Computed values

1. SiGeTe2I2 in P-1: rVV10 (remark: doubtful: it relaxed to a cell whose proportions differ from the given one's by over 8%) heat of formation -0.3 eV/atom
2. SrSnHgO₂I₂ in Cm: r²SCAN theoretical density 6.343 g cm⁻³, average nearest-neighbor distance 2.509 angstrom, a-axis length 12.16 angstrom, b 4.120 angstrom, c 8.662 angstrom, β (conventional cell) 123.3 °
3. CrNi5 in P-62m: LDA (VWN) density of states within about 0.2 eV of the Fermi energy 1.618 states/eV per atom, maximum site-projected spin moment 0.000 μB
4. CsMgZnBO₃Br₂ in R3: SevenNet-l3i5 (machine-learned potential) lowest ω_opt(Γ) (< 0 if imaginary) 30.22 cm^-1
5. Lu2Rh2Sb in Immm: r²SCAN average volume per atom 20 Å3/atom
6. Li₂CuBi in Cmcm: PET-MAD-S 1.6 (machine-learned potential) lowest ω_opt(Γ) (< 0 if imaginary) 50.62 cm^-1
7. ScCuS₂ in P-42₁m: GAM lowest ω_opt(Γ) (< 0 if imaginary) 37.73 cm^-1
8. Hf₃S₄Te₂ in C2/m, (100) in-plane biaxial strain of -1%: HISS density of states within about 0.2 eV of the Fermi energy 0.043 states/eV per atom
9. TiMoNbIr in F-43m: r2SCAN+SOC density of states within about 0.2 eV of the Fermi energy 0.537 states/eV per atom, mean magnitude of the group velocity on the Fermi surface 2.651 10⁵ m/s
10. TiNbSi in P4/nmm: HSE heat of formation -0.6 eV/atom
11. LaCuS₂ in P-42₁m: MS1 calculated VBM–CBM gap 1.4 eV
12. Cs₂KMoBrF₅ in I4mm, (001) in-plane biaxial strain of +3%: CHGNet 0.3.0+D3(BJ) (machine-learned potential) (remark: without LO-TO splitting) highest phonon wavenumber at q = 0 (without LO–TO splitting) 471 cm^-1
13. 10H-SiC in P3m1, +1% strain along [0001], no Poisson relaxation: r²SCAN strain energy Es 1.827 meV/atom, uniaxial stress σ (positive in tension) 5.620 GPa
14. Mo₂WAl in Fm-3m, using the Ti₂WAl cell parameters: rev-vdW-DF2 density of states within about 0.2 eV of the Fermi energy 0.895 states/eV per atom, mean magnitude of the group velocity on the Fermi surface 4.226 10⁵ m/s
15. LaZrN₂ in R-3m: GGA-PBEsol calculated VBM–CBM gap 0.0 eV
16. ordered Mg₀.₂Hg₀.₆Zn₀.₂Te in R3m: HSE calculated smallest valence-to-conduction band gap at the same k-point 0.570 eV
17. Mg₅ZnO₆ in P4/mmm, (001) in-plane biaxial strain of +2%: HSE06+BSE refractive index at 589 nm including excitonic effects 1.877
18. BaAu2GaGe in I-4m2, -0.75% biaxial strain in the (110) plane: r²SCAN (remark: without LO-TO splitting) highest phonon wavenumber at q = 0 (without LO–TO splitting) 170 cm^-1
19. Hf₃N in P6₃22: revTPSS (remark: doubtful: it includes the strain energy of another functional's geometry) heat of formation -1.0 eV/atom
20. K₂H₂SSe in Pm: SevenNet-l3i5 (machine-learned potential) bulk modulus B0 14 GPa
21. IrCu₇ in Fm-3m: r²SCAN theoretical density 11.11 g cm⁻³, average nearest-neighbor distance 2.563 angstrom, a-axis length 7.249 angstrom, ⟨dNN⟩ (Ir site, 12-fold coordination) 2.563 angstrom
22. Cd₉InSb₂ in P-3m1: r2SCAN+rVV10 density of states within about 0.4 eV of the Fermi energy 0.313 states/eV per atom
23. Rb₂PdSe₂ in Immm: r²SCAN average volume per atom 30 Å3/atom
24. ordered SrS₀.₅Se₀.₅ in R-3m: HSE (remark: doubtful: it includes the strain energy of another functional's geometry) total-energy difference E − E_P4/mmm -8.26 meV/atom
25. Cs2YSbTe4 in P2/m: GGA-PBEsol lowest ω_opt(Γ) (< 0 if imaginary) 33.56 cm^-1, relative permittivity εr (electronic contribution, averaged over directions) 9.278, n_avg (long-wavelength limit, mean over directions) 3.046
26. TiNbNi₂Zn₂ in P-3m1: GGA-PBEsol (remark: without LO-TO splitting) highest phonon wavenumber at q = 0 (without LO–TO splitting) 319 cm^-1
27. CsYTe₂ in P-3m1: r²SCAN average volume per atom 40 Å3/atom
28. SnSbTe₃ in P2₁/m: HSE calculated VBM–CBM gap 0.0 eV
29. Co4ZrTaSi4 in Cmmm, +1.6% biaxial strain in the (001) plane, other dimensions held: GGA-PBEsol lowest ω_opt(Γ) (< 0 if imaginary) 98.28 cm^-1
30. Li₅Ni in P-62m, using the Li₅Pd cell parameters: r²SCAN average nearest-neighbor distance 2.713 angstrom, ⟨dNN⟩ (Ni site, 12-fold coordination) 2.793 angstrom
31. Rb₂InLuS₄ in P2/m: GGA-PBEsol bulk modulus B0 48 GPa
32. CaLiSn in I4/mmm: PET-OMAD-S (machine-learned potential) C44 17.88 GPa, isotropic Poisson ratio (VRH) 0.256, longitudinal sound velocity vl (polycrystalline) 4.005 km/s, aggregate shear-wave velocity VS 2.293 km/s, Debye temperature derived from elastic moduli 259.1 K